Simulation summary

compound	space group	functional	net moment [μB per atom]
CuMgAuO4	Imma, no. 74	r²SCAN	0.00
ZrB12	Fm-3m, no. 225	r²SCAN	0.00